{"compound": "reduced-density amorphous SiO2", "system": "one H2 molecule, at one cell's bottleneck, in a ring of 9 Si and 9 O atoms, centred 2.68 Å from the nearest atom of the undisturbed glass, closest contact H to O 2.52 Å", "method": "r2SCAN+rVV10", "remark": "the glass is a bond-switching model; one of the path's saddles is unconfirmed, so the barrier may be too low", "jump distance [Å]": 3.9, "maximum net displacement of a glass atom in the jump over the barrier [Å]": 0.0, "single-hop migration barrier from the shallower site (coarser settings) [eV]": 0.07, "Em of that single hop from its lower-energy site (coarser settings) [eV]": 0.08}